Calculated properties

r2SCAN gives Ca₂ZrO₃ (P1, No. 1) a volume per atom of 14.4 Å³/atom. r2SCAN gives NiAl3Ge3 (Cmmm) a mass per unit volume of 4.53 g/cm^3, an E_hull (compound itself excluded from the hull) of 90 meV/atom, a cohesion energy of 4.01 eV/atom and a DOS at the Fermi level of 0.25 per eV per atom.